Computed values

## a-InGaZnO (In:Ga:Zn = 3:1:1), O atom (of those within 4 Å) whose 1s level changes most at an O vacancy (charge +2)
r2SCAN with a full core hole results
remark: such values missed their lab check; a learned potential made the glass; some sites aren't minima in HSE06; some sites include a lasting rearrangement of the glass
1σ dispersion of the change in X-ray absorption centroid position at the oxygen K edge over 34 sites: 0.15 eV
O K-edge XANES centre-of-gravity shift relative to the defect-free host at the same atom, averaged over the 5 sites coordinated by 2 In, 1 Ga and 1 Zn: -0.17 eV
shift of the O K-edge absorption centroid relative to the same atom without the defect, mean over the 4 sites bonded to 3 In: -0.16 eV
shift of the O K-edge absorption centroid relative to the same atom without the defect, mean over the 4 sites bonded to 4 In: -0.16 eV
O K-edge XANES centre-of-gravity shift relative to the defect-free host at the same atom, averaged over the 5 sites coordinated by 1 In, 1 Ga and 1 Zn: -0.06 eV